With r2SCAN+rVV10//rev-vdW-DF2, we obtain for Al(CH3)2Cl* → Al(CH3)Cl* + CH3* on Al-terminated Al3Ta(110) with 17.2 preadsorbed Al atoms/nm² (surface cell area 1.4 nm²) (remark: the same calculation in rev-vdW-DF2 missed its lab check on clean surfaces' barriers) an activation energy (E_a) relative to the adsorbed reactant state of 0.28 eV and a transition-state energy relative to the gas-phase reactant of -0.63 eV.